Calculated properties

compound & symmetry & functional & shear modulus [GPa] & Young's modulus [GPa] \\
\hline
GaIrSr$_{2}$ & R3m, no. 160 & r²SCAN & 10 & 26 \\
manganese orthostannate (Mn$_{2}$SnO$_{4}$) & P4$_{3}$22, no. 95 & r2SCAN+U & 53 & 141 \\
N$_{3}$Sr$_{2}$Ta & C2/c, no. 15 & r²SCAN & 41 & 104 \\
AlPS$_{2}$Se$_{2}$ & C2, no. 5 & r2SCAN+rVV10 & 7 & 18 \\
rock-salt lutetium mononitride & - & r²SCAN & 155 & 364 \\
L21 Cu$_{2}$InZr & - & r²SCAN & 56 & 148 \\
AuDyIn$_{2}$ & I4/mmm, no. 139 & r²SCAN & 33 & 86 \\
O$_{2}$Ti$_{5}$ & C2/c, no. 15 & r2SCAN+rVV10 & 91 & 233 \\
Rb2S & Pnma & r²SCAN & 7 & 19 \\
Nb$_{2}$Se$_{3}$ & P2$_{1}$/m, no. 11 & r²SCAN & 44 & 109 \\
Ag$_{4}$Al$_{2}$Zn$_{3}$ & P$\bar{1}$, no. 2 & r²SCAN & 44 & 116 \\
Ni2Sb3Te & Pm & r2SCAN+rVV10 & 47 & 121 \\
Cl$_{6}$NbRb & C2/c, no. 15 & r2SCAN+rVV10 & 9 & 24 \\
Au$_{4}$Ga$_{7}$Sc$_{3}$ & C2/m, no. 12 & r²SCAN & 39 & 105 \\
CdIn$_{7}$K$_{2}$ & P$\bar{4}$m2, no. 115 & r²SCAN & 16 & 41 \\
MoN$_{2}$Zr & P6$_{3}$/mmc, no. 194 & r2SCAN+rVV10 & 129 & 337 \\
Mg$_{5}$Pr & P6/mmm, no. 191 & r²SCAN & 17 & 45 \\
ZrNi2Zn3 & P6/mmm & r²SCAN & 67 & 175 \\
MgMnPd$_{6}$ & I4mm, no. 107 & r²SCAN & 49 & 132 \\
Rh$_{3}$Th$_{7}$ & P6$_{3}$mc, no. 186 & r²SCAN & 26 & 71 \\
NiSe$_{7}$Ta$_{2}$ & C2/m, no. 12 & r2SCAN+rVV10 & 24 & 59 \\
lithiophilite (LMP) & - & r2SCAN+U & 46 & 119 \\
B$_{3}$InO$_{6}$ & Pca2$_{1}$, no. 29 & r²SCAN & 108 & 259 \\
Cu$_{6}$NbSe$_{8}$Ta & F$\bar{4}$3m, no. 216 & r²SCAN & 25 & 61 \\
BCdRh$_{3}$ & Pm$\bar{3}$m, no. 221 & r²SCAN & 92 & 240 \\
Fe$_{3}$Pt$_{13}$ & Amm2, no. 38 & r²SCAN & 70 & 191 \\
GeMg$_{2}$N$_{4}$Si & Pmn2$_{1}$, no. 31 & r²SCAN & 93 & 236 \\
GeTe$_{5}$Zr$_{4}$ & R$\bar{3}$m, no. 166 & r2SCAN+rVV10 & 23 & 57 \\
KHgSbS3 & C2/c & r²SCAN & 9 & 23 \\
Mg$_{2}$SnZr & P4/mmm, no. 123 & r2SCAN+rVV10 & 54 & 131 \\
LiMgAlF6 & P321 & r2SCAN+rVV10 & 52 & 130 \\
NbPS & Immm, no. 71 & r²SCAN & 84 & 212 \\